Q: What does HSE06 hybrid DFT give for an O vacancy decorated with 2 H near the interface of amorphous SiO₂ on amorphous InGaZnO₄ (model no. 2) (d_int = 0.4 Å (in a-SiO₂, from interface #1)) (remark: one site in one model; includes a wider rearrangement of the stack; not checked against measurements)?
A: The interstitial-H binding energy (positive if bound) relative to 2 separate H_i 5.0 Å into amorphous SiO₂, Fermi energy at the a-InGaZnO₄ CBM is 1.27 eV.